## Ta3Re4Si (space group Pmmm), on the lattice of V3Re4Si
DFT (LDA) results
DOS near EF (about ±0.2 eV): 0.462 states/eV per atom

## Ni2Ag2In5Bi (space group P3m1)
DFT-PBEsol results
DOS near EF (about ±0.2 eV): 0.472 states/eV per atom

## Co2Ga2Se5 (space group P-3m1), at 4.5 GPa
DFT (LDA) results
remark: doubtful
DOS near EF (about ±0.2 eV): 0.511 states/eV per atom

## MgZrZn (space group P4/nmm)
BLYP results
DOS near EF (about ±0.2 eV): 0.625 states/eV per atom

## Ti6RuCu (space group I4/mmm)
SCAN+rVV10 results
remark: doubtful: the average over energy may be far from the value at the Fermi level itself, and can even change the other way
DOS near EF (about ±0.2 eV): 0.964 states/eV per atom

## NbMoInC (space group P-3m1)
MS0 results
DOS near EF (about ±0.2 eV): 0.496 states/eV per atom

## Hf8NiPd (space group P4/mmm), +2% uniaxial strain along [110]
DFT-PBEsol results
DOS near EF (about ±0.2 eV): 1.024 states/eV per atom
strain energy: 2.531 meV/atom
uniaxial stress (tension positive): 1.988 GPa

## Ti3Fe4Ga (space group P4/mmm)
DFT-PBEsol results
remark: doubtful: two programs disagree under PBEsol
DOS near EF (about ±0.2 eV): 0.554 states/eV per atom